Within DFT (r2SCAN), FeCo5In2N2 in I4/mmm is found to have a bulk modulus B of 206 GPa. GaBiO3 in Pm-3m was studied in DFT (r2SCAN), where its bulk modulus B equals 199 GPa. Rh5Co3 in P-6m2 was studied in DFT (r2SCAN), where its bulk modulus B equals 247 GPa. MoCoF7 in P21 was studied in r2SCAN+U+rVV10, where its volume per atom equals 12.4 Å3/atom.